Relaxed structures from a DFT study of S on Sb's site at the Ga core of the 90° Shockley partial in GaSb (F-43m)

They can include metastable forms and reference structures, such as a clean host or a free molecule. Learned potentials proposed many of the starting structures, and made any amorphous part.

The defect in the dipole's cell (Ga288SSb287, charge -1), relaxed in r2SCAN:
576
Lattice="21.2393 -21.3152 0.0118 23.7565 21.3152 -0.032 0 0 17.3492" pbc="T T T"
Sb 22.115 -18.211 0.029
Ga 24.588 -17.312 0.023
Sb 24.482 -14.658 0.016
Sb 16.964 -14.647 0.027
Ga 19.472 -13.757 0.026
Ga 26.949 -13.736 0.011
Sb 11.88 -11.095 0.033
Sb 19.44 -11.091 0.02
Sb 26.912 -11.097 0.005
Ga 14.394 -10.17 0.021
Ga 21.95 -10.209 0.013
Sb 14.428 -7.477 0.005
Sb 21.984 -7.548 0.014
Ga 24.492 -6.657 0.006
Ga 31.891 -6.744 0.006
Ga 9.303 -6.624 0.024
Ga 16.978 -6.645 0.015
Sb 31.911 -4.115 -0.009
Sb 39.175 -4.055 0
Sb 9.209 -3.958 0.028
Sb 17.109 -3.984 0.005
Sb 24.612 -3.997 0.006
Ga 4.15 -3.103 0.028
Ga 19.658 -3.104 0.011
Ga 27.127 -3.102 -0.004
Sb 19.967 -0.454 0.036
Sb 41.304 -0.465 0.015
Ga 1.235 0.446 0.045
Ga 22.501 0.454 0.013
Sb 38.329 3.037 0.021
Sb 22.852 3.101 0.003
Ga 33.077 3.905 0.043
Ga 25.385 4.002 0.001
Ga 40.818 4 0.011
Ga 18.029 4.081 -0.005
Sb 33.098 6.602 0.013
Sb 18.077 6.707 -0.002
Sb 25.503 6.662 0
Ga 28.029 7.542 0.004
Ga 35.631 7.516 0.009
Ga 20.562 7.58 -0.006
Sb 20.577 10.224 -0.002
Sb 28.065 10.208 0.002
Ga 15.614 11.047 0.008
Ga 23.066 11.116 -0.007
Ga 30.583 11.094 0.013
Sb 15.581 13.677 0.036
Sb 23.023 13.769 -0.007
Sb 30.555 13.766 0.002
Ga 18.036 14.617 -0.008
Ga 25.516 14.659 -0.006
Sb 25.412 17.315 -0.01
Ga 20.382 18.195 -0.004
Ga 34.382 -3.281 0.097
Sb 3.779 -0.448 0.102
Ga 38.761 0.366 0.073
Ga 8.555 0.452 0.059
Ga 15.081 0.708 0.214
Sb 34.833 -0.724 0.427
Ga 12.712 0.894 0.809
Sb 13.217 -3.767 2.05
Sb 11.873 3.113 2.044
Sb 30.631 -11.112 2.143
Ga 13.151 -6.494 2.145
Ga 15.852 -3.049 2.143
Sb 31.093 -0.496 2.136
Ga 26.291 0.45 2.121
Ga 7.042 4.037 2.142
Ga 14.277 4.138 2.131
Ga 9.42 7.575 2.097
Sb 18.377 -18.204 2.198
Ga 20.862 -17.301 2.196
Sb 20.749 -14.645 2.188
Sb 28.194 -14.637 2.164
Ga 15.651 -13.797 2.196
Ga 23.239 -13.758 2.181
Sb 15.649 -11.103 2.186
Sb 23.2 -11.102 2.178
Ga 33.127 -10.28 2.155
Ga 10.624 -10.158 2.205
Ga 18.173 -10.208 2.192
Ga 25.689 -10.205 2.175
Sb 33.112 -7.66 2.158
Sb 25.715 -7.554 2.173
Sb 18.212 -7.533 2.197
Sb 10.631 -7.45 2.195
Ga 35.587 -6.797 2.231
Ga 20.742 -6.658 2.185
Ga 28.211 -6.675 2.16
Sb 5.461 -3.969 2.207
Sb 20.867 -3.995 2.192
Sb 28.31 -4.02 2.165
Ga 30.809 -3.153 2.172
Ga 23.397 -3.094 2.175
Ga 37.99 -3.126 2.177
Ga 7.969 -3.022 2.242
Sb 37.426 -0.547 2.169
Sb 23.726 -0.445 2.169
Ga 18.81 0.454 2.229
Ga 42.526 0.456 2.164
Sb 34.303 2.993 2.242
Sb 4.599 3.101 2.181
Sb 19.137 3.101 2.174
Sb 26.643 3.101 2.156
Ga 36.953 3.839 2.191
Ga 21.644 4.001 2.174
Ga 29.22 3.959 2.164
Sb 29.301 6.639 2.165
Sb 36.886 6.557 2.172
Sb 14.352 6.749 2.163
Sb 21.76 6.658 2.166
Ga 31.848 7.501 2.2
Ga 16.847 7.561 2.17
Ga 24.264 7.56 2.168
Sb 16.853 10.192 2.178
Sb 24.305 10.22 2.166
Sb 31.871 10.203 2.181
Ga 19.327 11.098 2.166
Ga 26.812 11.116 2.168
Sb 19.284 13.744 2.162
Sb 26.788 13.779 2.167
Ga 21.761 14.64 2.162
Ga 29.297 14.683 2.175
Sb 21.651 17.289 2.154
Ga 24.119 18.193 2.156
Sb 23.791 20.852 2.167
Sb 35.581 -4.18 2.262
Sb 16.273 -0.422 2.269
Ga 5.075 0.459 2.258
Sb 7.67 -0.365 2.393
Ga 33.59 0.409 2.425
S 12.713 -0.466 4.176
Ga 38.848 0.424 4.192
Sb 10.672 6.718 4.248
Sb 24.482 -14.655 4.35
Ga 26.959 -13.767 4.34
Sb 26.912 -11.121 4.337
Ga 14.388 -10.157 4.341
Ga 21.956 -10.213 4.346
Ga 29.395 -10.249 4.316
Sb 21.992 -7.555 4.346
Sb 29.392 -7.616 4.327
Sb 14.408 -7.454 4.32
Ga 31.886 -6.814 4.322
Ga 24.495 -6.655 4.34
Sb 31.905 -4.199 4.324
Sb 24.616 -4.001 4.336
Sb 39.214 -4.046 4.335
Ga 27.125 -3.108 4.333
Ga 12.145 -2.854 4.315
Sb 27.417 -0.458 4.324
Sb 41.379 -0.462 4.343
Ga 29.931 0.406 4.317
Ga 1.254 0.455 4.346
Sb 15.388 3.074 4.285
Sb 22.868 3.105 4.335
Sb 8.229 3.175 4.338
Ga 17.899 3.96 4.335
Ga 25.403 4.005 4.325
Ga 40.834 4.005 4.329
Ga 10.674 4.089 4.279
Sb 18.023 6.621 4.336
Sb 25.52 6.672 4.328
Ga 20.516 7.528 4.332
Ga 35.629 7.502 4.342
Ga 13.138 7.604 4.331
Ga 28.048 7.565 4.327
Sb 13.124 10.224 4.332
Sb 20.554 10.183 4.329
Sb 28.096 10.243 4.33
Ga 23.044 11.091 4.334
Ga 30.622 11.157 4.339
Sb 23.009 13.747 4.332
Sb 30.634 13.855 4.336
Ga 18.053 14.626 4.336
Ga 25.499 14.641 4.332
Sb 25.387 17.296 4.328
Ga 20.425 18.198 4.33
Sb 22.124 -18.206 4.363
Ga 24.597 -17.305 4.359
Sb 16.976 -14.648 4.356
Ga 19.482 -13.758 4.355
Sb 11.879 -11.107 4.364
Sb 19.45 -11.097 4.352
Ga 16.956 -6.604 4.361
Ga 9.406 -6.463 4.372
Sb 17.039 -3.929 4.371
Sb 9.444 -3.725 4.382
Ga 34.351 -3.305 4.43
Ga 4.115 -3.119 4.362
Ga 19.616 -3.088 4.353
Sb 3.766 -0.459 4.362
Sb 19.95 -0.439 4.42
Ga 14.985 0.391 4.44
Ga 22.509 0.457 4.354
Sb 30.443 3.045 4.354
Sb 38.34 3.067 4.35
Ga 33.069 3.866 4.425
Sb 33.097 6.575 4.392
Ga 15.622 11.051 4.351
Sb 15.602 13.676 4.371
Ga 8.879 0.602 4.631
Sb 34.026 -0.702 4.815
Ga 11.171 0.518 5.677
Sb 31.327 -0.599 6.314
Sb 37.779 -0.476 6.421
Sb 11.862 3.059 6.371
Ga 9.435 7.567 6.437
Sb 18.369 -18.203 6.537
Ga 20.859 -17.306 6.535
Sb 20.744 -14.648 6.528
Sb 28.197 -14.625 6.516
Ga 23.237 -13.763 6.522
Ga 15.699 -13.746 6.519
Sb 15.671 -11.07 6.505
Sb 23.196 -11.106 6.517
Sb 30.64 -11.109 6.48
Ga 10.621 -10.168 6.53
Ga 18.192 -10.197 6.515
Ga 25.686 -10.21 6.502
Ga 33.122 -10.239 6.51
Sb 25.71 -7.561 6.507
Sb 33.116 -7.615 6.513
Sb 10.63 -7.466 6.535
Sb 18.227 -7.533 6.51
Ga 20.752 -6.658 6.51
Ga 28.206 -6.687 6.496
Ga 13.16 -6.55 6.504
Sb 5.434 -3.999 6.521
Sb 20.874 -4.001 6.504
Sb 28.293 -4.043 6.501
Sb 13.229 -3.847 6.543
Ga 30.776 -3.171 6.459
Ga 23.402 -3.101 6.502
Ga 37.984 -3.143 6.496
Ga 7.926 -3.038 6.522
Sb 23.725 -0.452 6.506
Ga 26.238 0.469 6.487
Ga 42.586 0.466 6.494
Sb 4.596 3.115 6.516
Sb 19.117 3.09 6.506
Sb 26.623 3.113 6.501
Ga 14.311 4.023 6.476
Ga 21.635 3.99 6.496
Ga 29.183 3.998 6.493
Ga 37.043 3.98 6.522
Ga 7.047 4.052 6.522
Sb 14.334 6.664 6.484
Sb 21.756 6.651 6.499
Sb 29.283 6.665 6.503
Sb 36.948 6.653 6.511
Ga 16.822 7.532 6.504
Ga 24.264 7.546 6.496
Ga 31.824 7.535 6.526
Sb 16.846 10.171 6.516
Sb 24.302 10.207 6.499
Sb 31.861 10.222 6.514
Ga 19.327 11.072 6.498
Ga 26.809 11.097 6.5
Sb 19.297 13.717 6.491
Sb 26.778 13.76 6.498
Ga 21.767 14.641 6.504
Ga 29.283 14.657 6.499
Sb 21.667 17.294 6.501
Ga 24.137 18.203 6.505
Sb 23.87 20.87 6.518
Ga 35.606 -6.783 6.55
Sb 35.584 -4.157 6.585
Ga 15.819 -3.016 6.581
Sb 7.387 -0.416 6.583
Ga 4.892 0.458 6.552
Ga 18.642 0.456 6.573
Sb 34.525 3.034 6.594
Sb 16.024 -0.357 6.75
Ga 35.319 0.461 6.794
Sb 11.082 -0.433 8.235
Ga 30.066 0.418 8.487
Ga 10.697 4.05 8.546
Ga 29.417 -10.21 8.648
Sb 39.211 -4.09 8.648
Ga 11.704 -3.017 8.61
Sb 27.486 -0.458 8.61
Ga 38.913 0.426 8.594
Sb 30.462 3.066 8.633
Sb 10.659 6.685 8.594
Ga 13.131 7.563 8.646
Sb 13.126 10.187 8.648
Sb 22.127 -18.206 8.706
Ga 24.598 -17.306 8.698
Sb 16.97 -14.637 8.697
Sb 24.492 -14.65 8.688
Ga 19.479 -13.752 8.696
Ga 26.959 -13.721 8.672
Sb 11.878 -11.096 8.705
Sb 19.442 -11.089 8.691
Sb 26.924 -11.079 8.672
Ga 14.399 -10.192 8.677
Ga 21.951 -10.208 8.685
Sb 29.433 -7.566 8.662
Sb 14.44 -7.51 8.652
Sb 21.982 -7.549 8.685
Ga 16.981 -6.652 8.685
Ga 24.489 -6.658 8.676
Ga 31.923 -6.693 8.675
Ga 9.298 -6.626 8.707
Sb 9.207 -3.963 8.708
Sb 17.112 -3.992 8.687
Sb 24.606 -4 8.675
Sb 31.962 -4.047 8.662
Ga 4.155 -3.103 8.708
Ga 19.658 -3.108 8.681
Ga 27.115 -3.098 8.657
Sb 19.987 -0.459 8.666
Sb 41.406 -0.461 8.661
Ga 8.61 0.435 8.747
Ga 1.287 0.456 8.744
Ga 22.508 0.457 8.655
Sb 8.268 3.106 8.668
Sb 22.852 3.103 8.67
Sb 38.348 3.058 8.687
Sb 15.525 3.235 8.677
Ga 33.072 3.886 8.705
Ga 25.384 4.004 8.668
Ga 40.841 4.015 8.68
Ga 18.002 4.062 8.677
Sb 33.096 6.589 8.68
Sb 18.071 6.692 8.674
Sb 25.501 6.663 8.672
Ga 28.027 7.541 8.676
Ga 35.623 7.519 8.672
Ga 20.556 7.573 8.671
Sb 20.576 10.219 8.673
Sb 28.062 10.207 8.676
Ga 15.613 11.049 8.683
Ga 23.066 11.109 8.67
Ga 30.58 11.092 8.686
Sb 15.588 13.682 8.711
Sb 23.028 13.763 8.672
Sb 30.552 13.763 8.677
Ga 18.057 14.587 8.656
Ga 25.519 14.656 8.672
Sb 25.417 17.312 8.672
Ga 20.409 18.187 8.666
Ga 34.468 -3.265 8.798
Sb 3.822 -0.444 8.782
Ga 14.942 0.682 9.028
Sb 34.984 -0.68 9.236
Ga 12.666 0.662 10.028
Sb 37.579 -0.645 10.609
Sb 13.232 -3.874 10.711
Sb 11.883 3.148 10.704
Sb 28.19 -14.618 10.827
Sb 30.632 -11.111 10.809
Ga 33.127 -10.28 10.824
Ga 25.69 -10.203 10.844
Sb 33.113 -7.658 10.825
Sb 25.715 -7.552 10.843
Ga 28.211 -6.671 10.829
Ga 13.17 -6.56 10.789
Sb 28.302 -4.016 10.826
Ga 38.001 -3.255 10.831
Ga 23.391 -3.098 10.843
Ga 30.799 -3.14 10.835
Ga 15.857 -3.048 10.828
Sb 31.051 -0.48 10.754
Sb 23.704 -0.447 10.832
Ga 26.252 0.454 10.783
Ga 42.519 0.469 10.85
Sb 19.156 3.104 10.845
Sb 26.635 3.099 10.827
Ga 36.923 3.847 10.841
Ga 21.653 4.005 10.845
Ga 29.213 3.954 10.83
Ga 7.027 4.063 10.801
Ga 14.289 4.154 10.803
Sb 29.296 6.633 10.837
Sb 36.878 6.563 10.836
Sb 21.767 6.662 10.841
Sb 14.357 6.761 10.837
Ga 9.424 7.575 10.759
Ga 16.853 7.567 10.842
Ga 24.268 7.561 10.842
Sb 16.859 10.196 10.849
Sb 24.306 10.22 10.843
Ga 19.333 11.098 10.843
Ga 26.812 11.113 10.844
Sb 19.289 13.743 10.844
Sb 26.787 13.776 10.845
Ga 21.765 14.641 10.84
Sb 21.652 17.292 10.837
Ga 24.121 18.197 10.836
Sb 23.789 20.857 10.848
Sb 18.383 -18.192 10.873
Ga 20.872 -17.295 10.872
Sb 20.749 -14.641 10.862
Ga 15.648 -13.799 10.866
Ga 23.242 -13.755 10.854
Sb 15.645 -11.107 10.858
Sb 23.199 -11.099 10.85
Ga 10.619 -10.167 10.877
Ga 18.171 -10.215 10.864
Sb 10.632 -7.468 10.868
Sb 18.21 -7.542 10.869
Ga 35.593 -6.819 10.917
Ga 20.737 -6.662 10.856
Sb 5.456 -3.972 10.886
Sb 20.865 -3.999 10.862
Ga 7.961 -3.027 10.919
Sb 16.417 -0.433 10.91
Ga 5.091 0.46 10.942
Ga 18.906 0.45 10.877
Sb 34.275 2.993 10.926
Sb 4.597 3.101 10.856
Ga 31.842 7.497 10.864
Sb 31.867 10.195 10.85
Ga 29.294 14.678 10.851
Sb 35.564 -4.196 10.984
Sb 7.675 -0.363 11.078
Ga 33.532 0.412 11.137
Sb 12.682 -0.392 12.542
Ga 12.073 -2.979 12.922
Ga 29.893 0.408 12.947
Ga 38.631 0.431 12.934
Sb 15.445 3.11 12.945
Ga 10.672 4.11 12.897
Sb 10.662 6.734 12.921
Sb 22.121 -18.205 13.041
Ga 24.595 -17.304 13.034
Sb 16.96 -14.65 13.034
Sb 24.478 -14.656 13.024
Ga 19.473 -13.766 13.03
Ga 26.954 -13.764 13.012
Sb 11.879 -11.112 13.037
Sb 19.441 -11.103 13.028
Sb 26.905 -11.121 13.01
Ga 29.392 -10.262 12.988
Ga 14.389 -10.165 13.02
Ga 21.95 -10.217 13.021
Sb 21.984 -7.557 13.02
Sb 29.381 -7.629 12.996
Sb 14.409 -7.47 12.996
Ga 31.879 -6.843 12.993
Ga 24.488 -6.66 13.012
Ga 16.956 -6.618 13.035
Ga 9.385 -6.503 13.044
Sb 31.874 -4.229 12.98
Sb 39.195 -4.053 13.042
Sb 24.605 -4.003 13.007
Sb 17.052 -3.945 13.04
Sb 9.412 -3.791 13.047
Ga 4.11 -3.116 13.039
Ga 19.625 -3.091 13.028
Ga 27.111 -3.109 12.994
Sb 3.746 -0.458 13.034
Sb 27.379 -0.455 12.988
Sb 41.221 -0.463 12.95
Ga 15.158 0.445 13.043
Ga 1.229 0.454 13.034
Ga 22.537 0.455 13.038
Sb 30.431 3.042 13.028
Sb 22.875 3.105 13.008
Sb 38.306 3.086 13.003
Sb 8.203 3.238 13.003
Ga 17.933 3.991 13.004
Ga 25.404 4.004 13
Ga 40.827 3.999 13.001
Sb 18.043 6.642 13.008
Sb 25.52 6.669 13.004
Ga 20.531 7.543 13.008
Ga 35.625 7.499 13.016
Ga 13.131 7.608 13.001
Ga 28.045 7.558 13.001
Sb 13.122 10.225 13.004
Sb 20.56 10.195 13.009
Sb 28.09 10.232 13.005
Ga 15.624 11.037 13.025
Ga 23.049 11.097 13.011
Ga 30.613 11.139 13.011
Sb 23.008 13.753 13.012
Sb 30.621 13.829 13.01
Ga 18.047 14.616 13.019
Ga 25.498 14.643 13.009
Sb 25.383 17.299 13.008
Ga 20.397 18.201 13
Ga 34.297 -3.298 13.139
Sb 19.999 -0.446 13.09
Ga 33.05 3.89 13.105
Sb 33.086 6.588 13.062
Sb 15.602 13.658 13.055
Ga 8.762 0.671 13.336
Sb 33.794 -0.702 13.552
Ga 11.046 0.658 14.301
Sb 31.206 -0.675 14.966
Sb 11.827 3.128 15.044
Ga 30.741 -3.268 15.135
Ga 14.307 4.021 15.123
Ga 9.43 7.564 15.114
Sb 18.347 -18.208 15.21
Ga 20.845 -17.315 15.208
Sb 20.732 -14.656 15.204
Sb 28.185 -14.611 15.197
Ga 23.228 -13.771 15.196
Ga 15.693 -13.74 15.206
Sb 15.665 -11.061 15.193
Sb 23.186 -11.114 15.192
Sb 30.633 -11.116 15.158
Ga 33.118 -10.253 15.184
Ga 10.623 -10.175 15.206
Ga 18.19 -10.198 15.196
Ga 25.677 -10.225 15.181
Sb 25.695 -7.574 15.182
Sb 33.103 -7.632 15.189
Sb 10.633 -7.475 15.207
Sb 18.225 -7.534 15.191
Ga 35.592 -6.801 15.223
Ga 20.75 -6.657 15.19
Ga 28.191 -6.713 15.169
Ga 13.166 -6.555 15.184
Sb 28.25 -4.068 15.169
Sb 5.429 -4.006 15.194
Sb 20.878 -3.999 15.186
Sb 13.223 -3.862 15.174
Ga 23.406 -3.1 15.182
Ga 37.931 -3.138 15.191
Ga 7.919 -3.049 15.188
Ga 15.82 -3.026 15.233
Sb 23.728 -0.45 15.206
Sb 37.619 -0.48 15.177
Ga 42.439 0.444 15.16
Ga 4.846 0.454 15.232
Ga 18.716 0.456 15.244
Ga 26.247 0.465 15.182
Sb 4.588 3.114 15.193
Sb 19.137 3.098 15.175
Sb 26.618 3.111 15.181
Ga 21.649 3.993 15.173
Ga 29.176 3.993 15.169
Ga 37.028 3.975 15.213
Ga 7.029 4.075 15.195
Sb 14.334 6.665 15.151
Sb 21.763 6.653 15.175
Sb 29.282 6.661 15.179
Sb 36.945 6.65 15.186
Ga 16.824 7.531 15.174
Ga 24.269 7.548 15.173
Ga 31.821 7.537 15.206
Sb 16.847 10.168 15.192
Sb 24.304 10.208 15.175
Sb 31.859 10.221 15.189
Ga 19.324 11.08 15.177
Ga 26.81 11.095 15.175
Sb 19.285 13.728 15.182
Sb 26.776 13.757 15.174
Ga 29.28 14.65 15.171
Ga 21.755 14.651 15.177
Sb 21.646 17.308 15.177
Ga 24.118 18.209 15.176
Sb 23.771 20.868 15.169
Sb 35.545 -4.181 15.265
Sb 7.324 -0.432 15.264
Sb 16.134 -0.368 15.347
Sb 34.499 3.067 15.262
Ga 35.115 0.468 15.476
Sb 10.983 -0.459 16.782
Ga 11.711 -3.015 17.238
Ga 30.127 0.434 17.229
Ga 10.692 4.072 17.237
Ga 29.402 -10.235 17.327
Sb 29.405 -7.597 17.34
Sb 27.537 -0.46 17.286
Sb 8.264 3.12 17.331
Sb 30.472 3.083 17.31
Sb 15.545 3.284 17.337
Sb 10.657 6.7 17.282
Ga 13.135 7.562 17.319
Sb 13.126 10.186 17.326
